First-principles data

UPtGa5 (P4/mmm) by r2SCAN => formation energy -0.54 eV/atom
Pt9Zn2Sb (P4/mmm) by LDA => formation energy -0.30 eV/atom
trigonal GaFe3Si2 (P-3m1) by r2SCAN => formation energy -0.11 eV/atom
trigonal TiHfN (P3m1) by r2SCAN => formation energy -1.35 eV/atom
hollandite-type Ti3AlKO8 (Cm) by r2SCAN => formation energy -3.19 eV/atom
hexagonal V3SiC2 (P6_3/mmc) by PBEsol => formation energy -0.59 eV/atom
orthorhombic In4Se3 (Pnnm), spin polarization neglected by r2SCAN+rVV10 => formation energy -0.55 eV/atom
tetragonal CuPt2Ti (P4/mmm) by r2SCAN+rVV10 => formation energy -0.68 eV/atom
tetragonal InCdAgS3 (I-42d) by r2SCAN+rVV10 => formation energy -0.63 eV/atom
orthorhombic Ni4TmGe (Cmmm) by r2SCAN => formation energy -0.51 eV/atom
monoclinic AuAgSr2O4 (C2/m) by HSE06 => formation energy -1.50 eV/atom
orthorhombic CdAsP (Pna2_1) by HSE06+D3 => formation energy -0.06 eV/atom